First-principles data

Zr4Si4Te2SeS [I4mm] by PET-OMat-S (machine-learned potential) → incompressibility 68 GPa
NbTaTi₂N₄ [I4/mmm, no. 139] by DFT (PBEsol) → incompressibility 325 GPa
Ni₂Co₇ [P3̄1m, no. 162] by EAM (force field) → incompressibility 208 GPa
RhCo₃Y₂ [R3̄m, no. 166] by MACE-MPA-0 (machine-learned potential) (remark: not the ground state) → incompressibility 111 GPa